DFT results

Task: estimate the DD-r2SCAN result for the (H_i–W_Hf) defect complex in ordered Hf0.5Zr0.5O2 (Pc, No. 7) (M_tot = 1 μ_B at q = 0, M_tot = 2 μ_B at q = -1, metastable state at q = -1) (remark: such values missed their lab check).
Answer: vertical transition energy for radiative electron capture, initial charge state 0 0.13 eV and optical ionization energy (vertical) for electron detrapping from charge -1 3.30 eV